First-principles data

| Crystal | Space group | Functional | Computed E_g^dir [eV] |
|---|---|---|---|
| Zn2CdS3 | Imm2 | M06-2X | 5.420 |